DFT results

With LAK ΔSCF on r2SCAN geometries, we obtain for an In atom (with a share of the trapped electrons; neighbours O at 2.05, 2.20, 2.28 and 2.52 Å; nearest metal In at 2.97 Å; 1.61 Å from the defect) at an O vacancy with one H 4.1 Å away (charge -1; as H on metal; the missing O was bonded to 1 In and 2 Ga; the metals nearest to the vacant site are In at 1.6 Å, In at 1.6 Å, In at 2.9 Å, In at 3.2 Å and Ga at 3.5 Å) in amorphous In-Ga oxide (In:Ga = 2:1) (remark: not checked against measurements; a learned potential made the glass; metals trap two of the electrons, and in HSE06 such forms are almost never as stable as charge +1; without the cell's charged background, about 0.2 eV higher per unit of positive charge) an In 3d core-level binding energy shift relative to the In average in the defect-free film of -0.24 eV.
Calculations on the 96 O atoms in amorphous In-Ga-Zn-O (In:Ga:Zn = 1:3:2) (quenched structure 6, no defects) with r2SCAN (remark: not checked against measurements; a learned potential made the glass) yield a standard deviation of the initial-state O 1s core-level shift across atoms of 0.35 eV, a lowest O 1s core-electron binding energy (CEBE) shift from the site average in the initial-state picture of -1.08 eV and a maximum ΔE_B(O 1s) (initial-state, relative to the atoms' mean) of 0.85 eV.
Calculations on the reaction O-H* + O-SiH2(NEt2)* → (O)2SiH2* + HNEt2 (later ligand exchange; following O-H* + SiH2(NEt2)2 → O-SiH2(NEt2)* + HNEt2; the grafted Si is bonded to one O of the surface) on monoclinic HfO2(-111) bearing 2.3 terminal OH and 2.3 bridging OH per nm² (hydroxylated) (simulation cell of area 1.31 nm²) with rev-vdW-DF2//r2SCAN+rVV10 (remark: r2SCAN+rVV10 missed its lab check on barriers; other bonds change too; the path ends above the lowest product, and the step's own rise may be far lower) yield a largest energy rise from any state to any later state along the reaction coordinate, including product desorption of 1.15 eV.
With ωB97X-D3(BJ), we obtain for the transition state of the gas-phase oxidative addition Ru(PhEt) + H2S → RuH(PhEt)(SH) (triplet path; PhEt: ethylbenzene) an imag. freq. (abs. value) of 463 cm⁻¹, a net charge of the first reactant fragment from Hirshfeld population analysis of -0.08 e and a summed atomic spin populations Σρ_spin of the reactant 1 fragment of 1.85.